{"formula": "clean Cu(111)", "case": "reaction [C4H10O3Si]* + Ru(tmm)(CO)3 → [C4H10O3Si]Ru(tmm)(CO)2* + CO (Ru(tmm)(CO)3 = tricarbonyl(trimethylenemethane)ruthenium) at a full inhibitor layer of butyltrihydroxysilane (bound by Si(nBu)(OH)3 → SiC4H11O3* + ½ H2; 5.4 per nm²), less one molecule per cell,, supercell area 1.48 nm², p_gas = 10 Pa", "xc": "transition-state theory on r²SCAN+rVV10", "remark": "not checked against measurements; a lower path may exist; from a constrained structure, not a true saddle; the reference layer relaxed to a lower form; with estimated vibrations", "log10(A / s⁻¹) for the reaction from the adsorbed state at 250 °C": 12.6, "log10 of the surface reaction rate constant relative to the adsorbed state, k in s⁻¹, T = 250 °C": -27.3}
{"formula": "clean (100) surface of TiN", "case": "tricarbonyl(trimethylenemethane)ruthenium adsorbed on a full inhibitor layer of (dimethylamino)dimethyl(octyl)silane (bound by SiMe2(nOct)(NMe2) → SiC12H28N* + ½ H2; 1.1 per nm²), supercell area 1.78 nm², p_gas = 10 Pa", "xc": "transition-state theory on optB88-vdW//r²SCAN+rVV10", "remark": "not checked against measurements; with estimated vibrations", "log10 of the equilibrium fractional coverage of the molecular (non-dissociated) precursor state at 250 °C, ignoring its reactions": -8.0}
{"formula": "a-HfO₂ slab with 6.7 surface OH per nm²", "case": "reaction Hf(NMe2)4 → HfC8H24N4(H)* (in which the surface's O-H bond parts, with what it took from the surface in brackets; Hf(NMe2)4 = tetrakis(dimethylamido)hafnium) at a full inhibitor layer of p-toluidine (bound by toluidine + OH* → C7H8N* + H2O; 4.2 per nm²), less one molecule per cell,, supercell area 1.19 nm², p_gas = 10 Pa", "xc": "transition-state theory on rev-vdW-DF2//r²SCAN+rVV10", "remark": "not checked against measurements; one patch of a glass that a learned potential made; the product can fall back, so it assumes a further step that takes 1 s; with estimated vibrations", "log10(r_net / s⁻¹) per site at 150 °C, competing reactions neglected": -14.5, "log10(r_net / s⁻¹) per site at 250 °C, competing reactions neglected": -15.7, "log10(r_net / s⁻¹) per site at 350 °C, competing reactions neglected": -16.5}
{"formula": "bare W(110)", "case": "reaction [C4H9S]* + MoCl5 → Cl* + [C4H9S]MoCl4 at a full inhibitor layer of butanethiol (bound by BuSH → C4H9S* + ½ H2; 6.1 per nm²), 1.48 nm² cell, gas at 10 Pa", "xc": "transition-state theory on rev-vdW-DF2//r²SCAN+rVV10", "remark": "not checked against measurements; each molecule is taken to wait as the bound ion; from a constrained structure, not a true saddle; the adsorbed precursor is ionized, so this holds only at about one per cell; the top may be a constrained point on the way into the layer; with estimated vibrations", "Arrhenius activation energy at 400 °C, relative to the adsorbed state [eV]": 3.49, "log10 of the surface reaction rate constant relative to the adsorbed state, k in s⁻¹, T = 400 °C": -14.4}
{"formula": "amorphous SiO2 with 4.1 OH per nm², carrying the product of O-H* + Ru(acac)2(CO)2 → O-Ru(acac)(CO)2* + Hacac", "case": "reaction Ru(acac)(CO)2* + H2 → RuH(CO)2* + Hacac, supercell area 1.45 nm², p_gas = 10 Pa", "xc": "transition-state theory on HSE06-D3(BJ)//r²SCAN+rVV10", "remark": "not checked against measurements; one patch of a glass that a learned potential made; the precursor's own reaction is doubtful; the slab has a lower form", "log10(r_net / s⁻¹) per site at 150 °C, competing reactions neglected": -0.6, "log10(r_net / s⁻¹) per site at 250 °C, competing reactions neglected": -0.1, "log10(r_net / s⁻¹) per site at 350 °C, competing reactions neglected": 0.2, "log10(r_net / s⁻¹) per site at 450 °C, competing reactions neglected": 0.4}
{"formula": "clean Ru(101̄0)", "case": "reaction MoOCl4 → MoOCl3* + Cl*, 0.92 nm² supercell", "xc": "r²SCAN+rVV10", "remark": "other bonds change too; r2SCAN+rVV10's magnetism here may be an artefact", "dTS(Mo–Cl) of the bond cleaved in the reaction [angstrom]": 3.34, "lower bound for the imaginary normal-mode frequency of the first-order saddle point [cm⁻¹]": 68, "zero-point vibrational energy (ZPVE) correction to the transition-state energy vs separated reactants [eV]": -0.01}